Computed values

crystal; space group; method; result
tetragonal BaNi2Ge2; #139; r²SCAN; "D_calc 6.54 g/cm^3; ΔE vs. competing phases 32 meV per atom; cohesive energy of the solid 4.31 eV/atom; D(EF) 0.52 per eV per atom"
rhombohedral Pb2Ge3Te5; #160; r2SCAN+rVV10; "D_calc 7.07 g/cm^3; ΔE vs. competing phases 46 meV per atom; cohesive energy of the solid 3.26 eV/atom"
hexagonal BiTa7O19; #188; r²SCAN; "D_calc 8.78 g/cm^3; ΔE vs. competing phases -10 meV per atom; cohesive energy of the solid 7.10 eV/atom"
monoclinic RaIn4S7; #7; r²SCAN; "D_calc 4.48 g/cm^3; ΔE vs. competing phases 44 meV per atom; cohesive energy of the solid 3.68 eV/atom"
orthorhombic YSnSi; #63; rev-vdW-DF2; "D_calc 5.71 g/cm^3; ΔE vs. competing phases 39 meV per atom; D(EF) 0.43 per eV per atom"
Be2NiO3; P-4m2; r²SCAN; "D_calc 4.45 g/cm^3; ΔE vs. competing phases 57 meV per atom; cohesive energy of the solid 5.78 eV/atom"
rhombohedral TlAgBi2SnSe2S3; #160; r2SCAN+rVV10; "D_calc 7.20 g/cm^3; ΔE vs. competing phases 30 meV per atom; cohesive energy of the solid 3.29 eV/atom"
tetragonal CaMnPH; #129; r²SCAN; "D_calc 3.34 g/cm^3; ΔE vs. competing phases -43 meV per atom; cohesive energy of the solid 3.67 eV/atom"
monoclinic MoCrP4; #8; r²SCAN; "D_calc 5.52 g/cm^3; ΔE vs. competing phases 75 meV per atom; cohesive energy of the solid 4.20 eV/atom; D(EF) 0.21 per eV per atom"
orthorhombic MgZnSe2; #31; r2SCAN+rVV10; "D_calc 4.25 g/cm^3; ΔE vs. competing phases 25 meV per atom; cohesive energy of the solid 3.35 eV/atom"
trigonal K3Bi2InS6; #164; r2SCAN+rVV10; "D_calc 4.54 g/cm^3; ΔE vs. competing phases 14 meV per atom; cohesive energy of the solid 3.42 eV/atom"
monoclinic AlVTe2O8; #14; r2SCAN+D4; "D_calc 4.99 g/cm^3; ΔE vs. competing phases -2 meV per atom"